Crystal  Symmetry  Theory  Plasma frequency anisotropy (ωp,max − ωp,min) [eV]
tetragonal Ca₆F₂Tl₅  #139  PBE  5.40
K3Pd2AuH7  Pmmm  r2SCAN+rVV10  6.72
tetragonal CMgOTa  #129  r2SCAN+rVV10  5.99
trigonal In₂MoS₂  #156  r2SCAN+rVV10  6.54
Hf2In3CCl2  P-3m1  r2SCAN+rVV10  5.72
orthorhombic NiS₅Ta₂  #63  r2SCAN+rVV10  0.86